Simulation summary

[PBEsol] TaPd (P4/nmm), -0.8% uniaxial strain along [100]: atomic volume = 16.1 Å³/atom